Computed values

compound & space group & theory & volumetric mass density [g/cm³] & average nearest-neighbor distance ⟨d$_{NN}$⟩ [Å] & a-axis length [Å] & c lattice constant [Å] & ⟨d⟩ from the Ti site to its 6 NNs [Å] \\
\hline
TiSSe & R3m & r2SCAN+D3(BJ) & 4.240 & 2.476 & 3.404 & 18.61 & 2.502 \\